DFT results

LAK on r2SCAN geometries gives an O atom (bonded to 1 In, 1 Ga and 1 Zn; to 1 In, 1 Ga and 2 Zn without the defect; 2.60 Å from the defect) at an O vacancy (charge 0; the missing O was bonded to 3 In; nearest metals In at 1.9 Å, In at 1.9 Å, In at 2.3 Å, Zn at 3.5 Å and Zn at 3.5 Å) in amorphous In-Ga-Zn oxide (In:Ga:Zn = 3:1:2) (remark: such values missed their lab check; a learned potential made the glass) a ¹⁷O quadrupolar coupling constant C_Q of 4.79 MHz. optB88-vdW//rev-vdW-DF2 gives the reaction Al(acac)I* → Al(acac)* + I* on Al/Cu-terminated η2-CuAl(001) (axes b < c < a) (acac: acetylacetonate) (remark: the same calculation in rev-vdW-DF2 missed its lab check) an activation energy from the adsorbed reactant of 0.43 eV. RPBE//r2SCAN+rVV10 predicts that the etch step *Al + *OH + HI(g) → *Al-I + H2O(g) (HI turning OH into H2O) on amorphous Al2O3 with 7.2 OH per nm² (1.11 nm² cell) (remark: not checked against measurements; one patch of a glass that a learned potential made; the surface is metastable, as it has a lower form) has an adsorption energy before reaction (negative if bound) of 0.07 eV and a most favorable ΔEr among the sites examined, with reactants and products both at infinite separation of -0.42 eV. RPBE//r2SCAN+rVV10 predicts that the reaction Si (adatom) + Ga (top layer) → Si (top layer) + Ga (adatom) (incorporation of an adatom) on clean GaSb (110) (lateral cell area of 1.58 nm²) (remark: not checked against measurements) has an incorporation energy ΔE (exothermic negative) of -0.81 eV. harmonic transition-state theory on r2SCAN+rVV10//rev-vdW-DF2 gives SiH₃CH₃* → SiH₂CH₃* + H* over Si-terminated tetragonal MoSi₂(112) in the presence of 1.8 C₆H₆ per nm² (lateral cell area: 1.65 nm²) (remark: the same calculation in rev-vdW-DF2 missed its lab check on clean surfaces' barriers; any barrier to entering the layer is left out) a common logarithm of the reaction probability per surface collision from the gas phase at 300 °C, layer blocking not included of -4.5. r²SCAN predicts that an O atom (bonded to 1 In, 1 Ga and 1 Zn; 3.28 Å from the defect) at an O vacancy with one H 3.9 Å away (charge -1; as H on metal; the missing O was bonded to 1 In, 2 Ga and 1 Zn; the metals nearest to the vacant site are Zn at 1.5 Å, Ga at 1.8 Å, Ga at 2.1 Å, Zn at 2.6 Å and In at 3.6 Å) in amorphous InGaZnO_x (In/Ga/Zn molar ratio 2/3/1) (remark: such values missed their lab check; a learned potential made the glass; metals trap two of the electrons, and in HSE06 such forms are almost never as stable as charge +1) has a ¹⁷O quadrupolar coupling constant C_Q of 5.56 MHz and an electric field gradient asymmetry parameter of 0.39. PBEsol on r2SCAN geometries gives the recoil ejection of H from the surface of Ge(100)-(2×1):H with one H per dimer Ge atom (50° off-normal (outward) kick at a random open azimuth on the outermost H atom, surface bond count 1 (H-Ge), 1.28 nm² surface cell at 0 K) (remark: the same calculation in r2SCAN missed its lab check on differences between elements' cohesive energies) an energy to remove a neutral H atom to infinity without relaxation of 3.15 eV. PBEsol ΔSCF on r2SCAN+rVV10 geometries predicts that a C atom (in CH3O; bonded to 3 H and O) of the adsorbed product of the step MeOH → OMe* + H* (MeOH dissociates at a bond to H) on clean TiN(100) (adsorbed at a surface density of 0.86 × 10¹⁴ per cm²) (remark: not checked against measurements; the program warned about the relaxation's electronic state; the product may have lower forms; the hole is probably overscreened in this small cell) has a core-level C 1s binding-energy shift (relative to C bonded to 3 H and O in gaseous MeOH, after adding the adsorbate-free surface's work function) of -2.92 eV. r2SCAN ΔSCF on r2SCAN+rVV10 geometries predicts that a C atom (in C2H3O2; bonded to 2 O and C) of reacted acetic acid (split into C2H3O2 (on Zr) and H (on O)) on hydroxylated (001) surface of monoclinic ZrO₂ with 7.5 bridging OH groups per nm² (adsorbed at a surface density of 0.93 × 10¹⁴ per cm²) (remark: its lab check passed, but had no case like this; other products may be lower; less sure, as electrons probably drifted into a level that the hole pulls down) has a BE(C 1s) relative to E_vac of the surface prior to adsorption (single-line experimental calibration) of 293.48 eV. PBEsol ΔSCF on r2SCAN geometries predicts that a substitutional germanium impurity at the silicon site paired with a substitutional boron impurity at the silicon site (Ge_Si–B_Si) in 4H-SiC (4H polytype, charge -1, on the Si site with 4 C at 1.89 to 1.90 Å, atom: B with 4 C at 1.74 to 1.79 Å, part of the defect) (remark: such values missed their lab check, which had only other elements) has a B 1s XPS chemical shift vs. B on the Si site (q = -1) of -0.03 eV. r2SCAN+rVV10 predicts that a shorted capacitor of wurtzite Al₀.₆₇Sc₀.₃₃N (0001) between a platinum (111) bottom electrode and a tungsten (110) top electrode (8 cation planes thick, ordered alloy with zigzag chains of the rarer cation, fcc Pt and bcc W strained to fit the film, abrupt single-domain model, polarized away from the top interface) (remark: not checked against measurements; an electrode reconstructed) has a P⊥(mid-film)/P⊥(bulk) of 106 %. HSE06 predicts that a substitutional manganese impurity at the gallium site (Mn_Ga) in zinc-blende GaP (charge 0, spin 2, about C3v symmetry, nucleus: Ga with 4 P at 2.33 to 2.36 Å, 3.9 Å from the atom with the most spin, mean of 6 alike) (remark: the isotropic part lacks core polarization) has a ⁶⁹Ga principal hyperfine coupling constant (smallest in magnitude) of 15.7 MHz, a ⁶⁹Ga principal hyperfine coupling constant (second largest in magnitude) of 16.0 MHz and a largest-magnitude principal value of the ⁶⁹Ga hyperfine tensor of 18.5 MHz. LAK with a full core hole on r2SCAN geometries predicts that an O atom (neighbours Ga at 1.86 Å (which has 4 O), Ga at 1.88 Å (4 O), Zn at 1.90 Å (3 O); 2.85 Å from the defect) at an O vacancy (charge +2; the missing O was bonded to 1 In, 1 Ga and 2 Zn; nearest metals Ga at 2.5 Å, In at 2.6 Å, Zn at 2.6 Å, Zn at 3.4 Å and Ga at 3.5 Å) in amorphous In-Ga-Zn oxide (In:Ga:Zn = 1:2:1) (remark: such values missed their lab check; a learned potential made the glass) has an O K-edge XAS onset shift vs. the same atom in the defect-free structure of -0.03 eV and a defect-induced shift of the same atom's O K-edge absorption centroid of 0.02 eV. HSE06 on r2SCAN+rVV10 geometries predicts that (Mg, Ti)-codoped w-AlN with Mg on 16.7% and Ti on 16.7% of cation sites (biaxially strained (-3%) (0001) film, single Al₃₂Mg₈Ti₈N₄₈ SQS, coherent polarization reversal through the layered hexagonal phase) has a calculated VBM–CBM gap (at the transition state) of 1.61 eV. r2SCAN-D4//rev-vdW-DF2 predicts that the sublimation Ti2(C7H12N3)4(NtBu)2(s) → Ti2(C7H12N3)4(NtBu)2(g) (C7H12N3 has SMILES C1CN=C2[N-]CCCN2C1) (molecular solid, SG Pbca, 4 f.u./cell) (remark: the same calculation in rev-vdW-DF2 missed its lab check on differences between like compounds) has a magnitude of the static lattice energy (vibrations neglected) of 198.5 kJ/mol, an estimated sublimation enthalpy ΔH_sub at 298 K (static ΔE_sub − 2RT) of 193.5 kJ/mol and a D4 dispersion contribution to the static sublimation energy of 138.8 kJ/mol. r²SCAN gives an In atom (bonded to 6 O; 3.99 Å from the defect) at an O vacancy (charge 0; the missing O was bonded to 1 In and 2 Zn; nearest metals Zn at 1.4 Å, Zn at 1.7 Å, In at 1.9 Å, Zn at 3.4 Å and Zn at 3.5 Å) in amorphous indium zinc oxide with an atomic In:Zn ratio of 1:1 (remark: not checked against measurements; a learned potential made the glass; with the core hole its sign may differ) an initial-state contribution to the In 1s binding energy shift from the average over In atoms in the defect-free film of -0.45 eV and an In 1s binding energy shift in the initial-state approximation, relative to the same atom without the defect of -0.03 eV.